First-principles data

Within rVV10, a freestanding sheet of MoTaSe4 in Cm (5 layers) (remark: doubtful) is found to have a cleaving energy of 0.53 J/m².
A freestanding sheet of 2H-WSSe (4 layers) was studied in PET-OMat-S+D3(BJ) (machine-learned potential), where its cleaving energy equals 0.59 J/m².